DFT results

Within HSE06 ΔSCF on r2SCAN+rVV10 geometries, a Cl atom (bonded to Al) of intact adsorbed AlCl3 on (10-10) surface of AlN with one NH2 group bound to each outermost aluminum atom and one hydrogen atom to each outermost nitrogen atom (adsorbate coverage of 1.08 per nm²) (remark: not checked against measurements) is found to have an EB(Cl 2p3/2) − EB(Cl 2p3/2, Cl bonded to Al in AlCl3 gas) of -4.27 eV.
Within r2SCAN ΔSCF on r2SCAN+rVV10 geometries, a Cl atom (bonded to Hf) of intact adsorbed HfCl4 on pristine anatase TiO2(101) (adsorbate coverage of 0.86 per nm²) (remark: not checked against measurements) is found to have an EB(Cl 2p3/2) − EB(Cl 2p3/2, Cl bonded to Hf in HfCl4 gas) of -2.69 eV, an initial-state component of the Cl 2p3/2 binding energy shift with respect to Cl bound to Hf in gaseous HfCl4 of -1.39 eV and a final-state effect on the Cl 2p3/2 core-electron binding energy shift from Cl bonded to Hf in gaseous HfCl4 of -1.30 eV.